Computed values

formula & space group & theory & result \\
\hline
C24H20ClNO2Te2 & P-1 & M08-SO & theoretical smallest direct gap 3.311 eV \\
intermetallic WPtNi$_{2}$Al$_{4}$ & No. 160 & SevenNet-0 (machine-learned potential) & ΔE$_{f}$ -0.56 eV/atom \\